First-principles data

SevenNet-l3i5 (machine-learned potential) gives rhombohedral NbAlCSi (R3m) (remark: doubtful: it relaxed to a cell whose proportions differ from the given one's by over 8%) an atomic volume of 13.2 Å³/atom.

HSE06 gives a nanosheet of CdI₂ a calculated Eg (direct) of 3.801 eV.

PBE predicts that tetragonal SrEuO₂ (P4/mmm) has a net magnetic moment μ of 1.75 μ_B/atom.

r²SCAN predicts that hexagonal Hf₅Li (P-62m) has a heat of formation of 0.20 eV/atom.